{"compound": "trigonal Mg2Yb4Sb2S3", "space_group": "P-3m1, trigonal", "method": "r2SCAN+rVV10", "ΔE_f [eV/atom]": -1.6}
{"compound": "monoclinic Bi23Cu8CmO48", "space_group": "C2, monoclinic", "method": "r2SCAN+U", "bulk modulus K [GPa]": 49}